First-principles data

PBE+D3(BJ) run on W3MoTe2Se6 (Pm) finished: energy of mixing from W3MoTe8 and W3MoSe8 in the Pm structure = -7.287 meV/atom